CCHC adsorbed on CO-precovered Ru(0001) with 3.9 CO per nm², in-plane cell area 1.02 nm²
functional: rev-vdW-DF2
d(C_ads–Ru_surf), shortest: 1.98 Å
C–C bond length in the adsorbate: 1.46 Å
C-H bond length of the adsorbed species: 1.10 Å